Computed values

Q: What does r²SCAN give for orthorhombic CdZn₉ in Amm2?
A: The longest center-to-vertex distance in the Cd coordination polyhedron is 2.982 angstrom.

Task: estimate the r²SCAN result for CdGeAs2 in Aem2 (-0.8% biaxial strain in the (100) plane).
Answer: longest center-to-vertex distance in the Cd coordination polyhedron 2.688 angstrom and lattice strain perpendicular to the (100) planes 0.610 %

Q: What does r²SCAN give for CdMnSe2 in Pm (+1% biaxial strain in the (100) plane)?
A: The longest center-to-vertex distance in the Cd coordination polyhedron is 2.670 angstrom and the lattice strain perpendicular to the (100) planes is -0.900 %.

Task: estimate the PBE result for orthorhombic Ag₂CdTl in Pmm2.
Answer: longest center-to-vertex distance in the Cd coordination polyhedron 3.321 angstrom

Task: estimate the LDA result for orthorhombic Cd₂ZnSTe₂ in Imm2 (-2% biaxial strain parallel to (001)).
Answer: longest center-to-vertex distance in the Cd coordination polyhedron 2.727 angstrom and lattice strain perpendicular to the (001) planes 2.678 %

Task: estimate the PBE result for orthorhombic CdZnSnO₄ in Pmc2₁ (at 4 GPa).
Answer: longest center-to-vertex distance in the Cd coordination polyhedron 2.673 angstrom and relative volume variation -10.46 %

Task: estimate the PBE result for monoclinic Cd₅S₃Se₂ in Cm (+1.5% biaxial strain parallel to (001)).
Answer: longest center-to-vertex distance in the Cd coordination polyhedron 2.695 angstrom and lattice strain perpendicular to the (001) planes -1.822 %

Q: What does PBEsol give for CdMn2ZnTe4 in Cm (-1% biaxial strain in the (001) plane)?
A: The longest center-to-vertex distance in the Cd coordination polyhedron is 2.811 angstrom and the lattice strain perpendicular to the (001) planes is 1.240 %.

Q: What does PBE give for monoclinic Cd₄SSeTe₂ in Pm (at 1 GPa)?
A: The longest center-to-vertex distance in the Cd coordination polyhedron is 2.846 angstrom and the relative volume variation is -2.315 %.

Q: What does PBEsol give for monoclinic Mg₃Cd₄SeTe₆ in Cm (-2% biaxial strain parallel to (001))?
A: The longest center-to-vertex distance in the Cd coordination polyhedron is 2.796 angstrom and the lattice strain perpendicular to the (001) planes is 2.404 %.

Task: estimate the PBE result for monoclinic CdZnSSe in Cm (+1.5% biaxial strain parallel to (010)).
Answer: longest center-to-vertex distance in the Cd coordination polyhedron 2.700 angstrom and lattice strain perpendicular to the (010) planes -1.306 %

Q: What does PBEsol give for orthorhombic CdHgZnSe₃ in Imm2?
A: The longest center-to-vertex distance in the Cd coordination polyhedron is 2.624 angstrom.

Q: What does PBEsol give for orthorhombic MgCdF₄ in Cmmm (+1% biaxial strain parallel to (001))?
A: The longest center-to-vertex distance in the Cd coordination polyhedron is 2.253 angstrom and the lattice strain perpendicular to the (001) planes is -0.887 %.

Task: estimate the r²SCAN result for CdHgS2 in Cm (-1% uniaxial strain along [100]).
Answer: longest center-to-vertex distance in the Cd coordination polyhedron 2.551 angstrom and mean ε_trans 0.374 %

Task: estimate the PBE result for tetragonal Na₄CdTl₃ in P-4m2 (-3% (100) biaxial strain, out-of-plane dimension fixed) (remark: doubtful).
Answer: longest center-to-vertex distance in the Cd coordination polyhedron 3.239 angstrom

Task: estimate the PBE result for orthorhombic CdInGaO₄ in Imma (-1.5% biaxial strain parallel to (100)).
Answer: longest center-to-vertex distance in the Cd coordination polyhedron 2.202 angstrom and lattice strain perpendicular to the (100) planes 1.517 %

Q: What does PBE+D3(BJ) give for monoclinic CdPTe₃ in C2/m (-1.5% biaxial strain parallel to (001))?
A: The longest center-to-vertex distance in the Cd coordination polyhedron is 2.997 angstrom and the lattice strain perpendicular to the (001) planes is 0.813 %.

Q: What does r²SCAN give for monoclinic MgCd₂Zn₃O₆ in Cm (+3.6% biaxial strain parallel to (100))?
A: The longest center-to-vertex distance in the Cd coordination polyhedron is 2.237 angstrom and the lattice strain perpendicular to the (100) planes is -4.417 %.

Task: estimate the PBEsol result for orthorhombic Cd₃Zn₅ in Pmm2.
Answer: longest center-to-vertex distance in the Cd coordination polyhedron 3.040 angstrom

Task: estimate the r²SCAN result for MgCdZn2S4 in Amm2 (+1.2% biaxial strain in the (010) plane).
Answer: longest center-to-vertex distance in the Cd coordination polyhedron 2.527 angstrom and lattice strain perpendicular to the (010) planes -0.974 %

Q: What does PBE give for Cd4S3Se in Pmm2 (-0.8% biaxial strain in the (001) plane)?
A: The longest center-to-vertex distance in the Cd coordination polyhedron is 2.663 angstrom and the lattice strain perpendicular to the (001) planes is 1.113 %.

Q: What does PBEsol give for Cd3S2Se in P2/m (-1.6% biaxial strain in the (001) plane)?
A: The longest center-to-vertex distance in the Cd coordination polyhedron is 2.782 angstrom and the lattice strain perpendicular to the (001) planes is 1.545 %.

Q: What does PBE give for monoclinic Cd₄HfSnO₈ in P2/m (+1% biaxial strain parallel to (010))?
A: The longest center-to-vertex distance in the Cd coordination polyhedron is 2.739 angstrom and the lattice strain perpendicular to the (010) planes is -0.602 %.

Q: What does r²SCAN give for monoclinic Cd₂STe in Cm (+1% biaxial strain parallel to (010))?
A: The longest center-to-vertex distance in the Cd coordination polyhedron is 2.861 angstrom and the lattice strain perpendicular to the (010) planes is -0.925 %.